First-principles data

A neutral oxygen vacancy in O1 Y3 (P6322, no. 182) (supercell of 24 atoms, under yttrium-rich conditions) was studied in r2SCAN, where its formation enthalpy equals 0.0 eV.
Within HISS, Ba3 Ga5 (P63/mmc, no. 194) is found to have a density of states N(E) averaged over approximately EF ± 0.4 eV of 0.328 states/eV per atom.
Within MVS, a vanadium atom occupying a sulfur lattice site in Cr1 K1 O8 S2 (P-3, no. 147) (1-in-6 replacement) is found to have a total magnetic moment per cell of 8.009 μB and a largest atomic spin magnetic moment of 2.652 μB.
Within PBEsol, a neutral arsenic vacancy (next to 1 Al and 3 Ga) in Al3 As7 Ga4 (R3, no. 146) (42-atom supercell) is found to have a theoretical largest gap near EF of 0.452 eV and a theoretical ε(lowest unoccupied) − ε(highest occupied) of 0.000 eV.
Within rVV10, a two-dimensional crystal of Ga1 Sn1 Te1 (R-3m, no. 166) (2-layer stack) is found to have a density of states N(E) averaged over approximately EF ± 0.2 eV of 0.147 states/eV per atom.
Within PBEsol, a (001)-cut slab of Au1 Ta4 (film thickness ~11 Å, {110}-oriented with respect to the parent cubic axes, Nb in place of the outermost Ta) is found to have a density of states N(E) averaged over approximately EF ± 0.2 eV of 0.835 states/eV per atom.
The (110) surface of TiFe2In (P4/mmm) (6.4 Å film) was studied in PBEsol+DMFT, where its largest lasting magnetic moment of any d shell in the paramagnetic regime equals 1.267 μB, its largest instantaneous d-shell magnetic moment equals 2.096 μB and its quasiparticle mass enhancement 1/Z equals 2.297.
Neutral interstitial boron in Ge2 V1 (I4/mmm, no. 139) (27-atom supercell) was studied in r2SCAN, where its maximum change in position of a host atom equals 0.251 Å.